Calculated properties

Crystal & Space group & System & Functional & Volume [Å³/atom] \\
\hline
Pb₂GeGa₅ & P3m1, no. 156 & - & PET-MAD-S 1.6 (machine-learned potential) & 24.9 \\
antiperovskite GaCr₃N & - & -1.5% uniaxial strain along [111] & DFT-LDA & 10.5 \\
Nb₂LiKO₆ & R32, no. 155 & at 8 GPa & DFT (PBEsol) & 11.3 \\
Si₅C₃ & P4̄3m, no. 215 & -1.5% biaxial strain in the (001) plane & DFT (PBE) & 12.5 \\